Simulation summary

formula; case; method; angle of its flight from the normal (as the W comes clear) [degrees]; kinetic energy of its lateral motion (as the W comes clear) [eV]; kinetic energy of the slab (as the W comes clear) [eV]; largest displacement in the slab (as the W comes clear) [Å]
initially clean W(110) with 4.7 O atoms added per nm²; recoil ejection of WO2 from the surface, WO2 kicked as a unit along the outward surface normal, shared ligands included, bound by 10 W-W and 4 O-W bonds, W 1.15 Å below the topmost atom, 0.85 nm² supercell, T = 0 K, one 14.04 eV recoil trajectory; r²SCAN molecular dynamics; 51; 0.49; 1.59; 0.88